Q: What does r²SCAN give for TaRuRhPd [Pmmm, orthorhombic]?
A: The NN Rh–Pd separation is 2.71 Å and the NN Ta–Ru separation is 2.71 Å.